Calculated properties

pristine CoSi2(111) terminated by a complete Si–Co–Si triple layer, surface Co atom (bonded to 7 Si, and to C of the adsorbate; 0.7 Å below the adsorbate-free surface's top heavy atom) beside intact adsorbed CO2, adsorbed at a surface density of 0.91 × 10¹⁴ per cm² | RPBE ΔSCF on r²SCAN+rVV10 geometries (remark: its lab check passed, but had no case like this) | core-level Co 2p3/2 binding-energy shift (relative to the substrate's own line) 0.32 eV
pristine Co(0001), surface Co atom (bonded to 9 Co, and to In of the adsorbate; level with the adsorbate-free surface's top heavy atom; one of 3 alike) beside reacted InMe3 (split into CH3In (on Co) and 2 × CH3 (on Co)), adsorbed at a surface density of 1.19 × 10¹⁴ per cm² | r²SCAN ΔSCF on r²SCAN+rVV10 geometries (remark: its lab check passed, but had no case like this; other products may be lower; about the mean of a spin-split line) | core-level Co 2p3/2 binding-energy shift (relative to the substrate's own line) -0.09 eV | initial-state part of the Co 2p3/2 shift (relative to the substrate's own line) -0.12 eV | final-state (screening) part of the Co 2p3/2 shift (relative to the substrate's own line) 0.03 eV